With r2SCAN, we obtain for a Zn atom (bonded to 4 O; 2.97 Å from the defect) at an O vacancy holding two H (charge +2; as one H on metal and a hydroxyl; the missing O was bonded to 1 In, 1 Ga and 1 Zn; nearest metals Ga at 1.8 Å, In at 2.4 Å, Zn at 2.5 Å, Zn at 3.0 Å and Ga at 3.6 Å) in amorphous InGaZnO₄ (remark: such values missed their lab check; a learned potential made the glass) a quadrupole coupling C_Q of ⁶⁷Zn of 20.8 MHz and a field-gradient asymmetry η of 0.60.